DFT results

Q: What does DFT-HSE06 give for trigonal MgCd2As2 (P-3m1)?
A: The calculated VBM–CBM gap is 0.52 eV.

Task: estimate the r2SCAN+rVV10 result for tetragonal ZnAl2Te (P4/mmm).
Answer: volume per atom 21.1 Å^3/atom

Task: estimate the DFT-r2SCAN result for BeSb2 (C2221).
Answer: mass density 4.93 g/cm3, E_compound − E_competing phases 51 meV/atom and atomisation energy per atom 2.92 eV/atom

Task: estimate the DFT-r2SCAN result for cubic AgSn3P4 (Pm-3m).
Answer: mass density 6.00 g/cm3 and N(EF) 0.345 per eV per atom

Task: estimate the r2SCAN+rVV10 result for rhombohedral K4ZnAs2 (R-3m).
Answer: formation energy -0.57 eV/atom

Q: What does HSE06 with spin-orbit coupling give for tetragonal ZnAl2SiP4 (P-42m)?
A: The offset of the lowest direct bandgap above the fundamental bandgap (HSE06 hybrid functional with spin–orbit interaction) is 0.11 eV and the SOC-induced band gap narrowing (HSE06) is 0.01 eV.

Task: estimate the DFT-r2SCAN result for orthorhombic KCl3 (Pnnm).
Answer: formation energy -1.19 eV/atom

Q: What does r2SCAN+rVV10 give for tetragonal Nb3Ga2 (P4/mbm)?
A: The flat-surface solar absorptance is 45 %, the plasmonic FOM (−Re ε/Im ε) at 633 nm is 0.00, the reflectance at 633 nm is 51 %, the visible light transmission (VLT) at 10 nm film thickness is 23 % and the variation of reflectance R with polarisation at 633 nm is 0 points.